First-principles data

PBE0-1/3 run on Sr3PbS4 in Pm-3m (remark: doubtful: it includes the strain energy of another functional's geometry) finished: enthalpy of mixing ΔH_mix from the Fm-3m end members PbS and SrS = -15.95 meV atom⁻¹
LDA (VWN) run on Pb3SrS4 in Pm-3m, cubic (remark: doubtful: it includes the strain energy of another functional's geometry) finished: enthalpy of mixing ΔH_mix from the Fm-3m end members PbS and SrS = -12.01 meV atom⁻¹